Compound	Space group	System	Functional	Remark	Density of states within about 0.2 eV of the Fermi level [states/eV per atom]
SrHg2In2	I4/mmm	on the lattice of SrHg2Al2	r²SCAN+rVV10	-	0.309
hexagonal Na2AgAuSe2	P-6m2, hexagonal	lattice fixed to that of Na2AgAuTe2	DFT-HSE06	-	0.034
trigonal Cu2TiP2	P-3m1, trigonal	-	HSE12s	-	0.115
CaAu2AgZn2	P-3m1	-	DFT (LDA)	-	0.305
hexagonal ScV2B6	P6/mmm, hexagonal	-	DFT-HSE06	-	0.250
tetragonal PtAl4Ga	P4/mmm, tetragonal	-	r²SCAN+rVV10	-	0.251
tetragonal LaTi2InC	P4/mmm, tetragonal	lattice fixed to that of LaTi2AlC	r²SCAN+SOC	doubtful: the cells may be in different spin or electronic states, so their differences needn't come from the stated change	0.659
trigonal MgAu2ZnSn	P3m1, trigonal	lattice fixed to that of MgAu2ZnAl	r²SCAN+SOC	-	0.150